| Compound | Space group | Theory | Result |
|---|---|---|---|
| tetragonal NbGaCoO6 | P42nm, #102 | r²SCAN+U | formation energy -1.99 eV per atom |
| tetragonal Au2Sr3O4 | P42/nmc, #137 | r²SCAN | volume 18.6 Å³ per atom |
| orthorhombic CrO5P | Pnma, #62 | r²SCAN+U | magnetic moment 0.00 μB per atom |
| alpha-PbO2-type MnF2 | - | r²SCAN+U+rVV10 | magnetic moment 0.00 μB per atom |
| orthorhombic Al2MgSe4 | Pnma, #62 | r²SCAN | mass that the first step gives off as Se 60.1 % |
| La2BeAlGeSi | P63mc | r²SCAN | magnetic moment 0.00 μB per atom |
| (110)-oriented orthorhombic BiAg2Sr2As surface | Pmmn, #59 | r²SCAN+rVV10 | surface energy 0.82 J/m² |
| tetragonal Co2Mn2C | P4/mmm, #123 | r²SCAN | shear modulus 78 GPa; Young's modulus 197 GPa |
| rhombohedral B6O | R-3m, #166 | derived from r²SCAN and from diffusion Monte Carlo on cohesion (with LDA's fixed nodes) | cohesive energy per volume by diffusion Monte Carlo 0.868 eV/Å³ |
| monoclinic RuRhBiO6 | Cc, #9 | r²SCAN | volume 11.7 Å³ per atom |
| orthorhombic MoCo3TeO8 | P21212, #18 | r²SCAN+U+rVV10 | largest atomic moment 2.57 μB; magnetisation 0.00 T; lead of parallel spins over the best other order -40 meV per magnetic atom |
| orthorhombic Au3La | Cmcm, #63 | the learned potential PET-MAD, at its own relaxed structure and not DFT's | volume in a learned potential, at its own relaxed structure 22.26 Å³ per atom; formation energy in a learned potential, at its own relaxed structures -0.692 eV per atom; energy above rivals in a learned potential, at its own relaxed structures 38 meV per atom |